We ran PBEsol on an ultrathin sheet of HfSSe and found that its mean nearest-neighbour distance is 2.561 Å, its thickness between the outermost atoms is 3.204 Å, its lattice parameter a is 3.649 Å, its length of lattice vector b is 6.311 Å and its average distance from the Hf site to its 6 nearest neighbors is 2.590 Å.
When Pt$_{3}$SSe$_{4}$Te in Cm is calculated with PBE, the electronic density of states near the Fermi level (within about 0.2 eV) is 0.440 states/eV per atom.
We ran rev-vdW-DF2 on W$_{2}$Mo$_{2}$Se$_{3}$Te$_{5}$ in P3m1 (-1.6% biaxial strain parallel to (0001)) and found that its energy difference ΔE with respect to the unstrained lattice is 6.983 meV atom⁻¹ and its mean biaxial stress (tension positive) is -2.985 GPa.
We ran Buckingham (force field) on anatase TiO2 in I41/amd (+3% biaxial strain in the (001) plane) and found that its energy difference ΔE with respect to the unstrained lattice is 25.26 meV atom⁻¹ and its mean biaxial stress (tension positive) is 11.35 GPa.
When InSbSe$_{3}$ in R3m is calculated with r²SCAN+D3(BJ), the ΔH$_{f}$ is -0.48 eV/atom.
When hcp tantalum metal is calculated with PBEsol, the theoretical density is 16.64 g/cm3, the mean nearest-neighbour distance is 2.864 Å, the lattice parameter a is 2.864 Å, the c is 5.084 Å and the shortest distance between tantalum and a neighbouring atom is 2.864 Å. In the lab, Ta (cubic, Im-3m) shows a density of 16.6 g/cm³.
We ran PBE+D3(BJ) on Hf$_{2}$SSe$_{2}$Te in P3m1 (-2.4% biaxial strain parallel to (0001)) and found that its lattice parameter a is 3.621 Å, its c is 12.46 Å, its theoretical density is 7.916 g/cm3, its mean nearest-neighbour distance is 2.641 Å, its minimum distance from Te to its nearest neighbors is 2.861 Å and its maximum first-shell Te–neighbour separation r$_{max}$ is 2.861 Å.
When PbZnSnSe$_{4}$ in I$\bar{4}$ is calculated with WC (remark: doubtful: it includes the strain energy of another functional's geometry), the ΔH$_{f}$ is -0.34 eV/atom.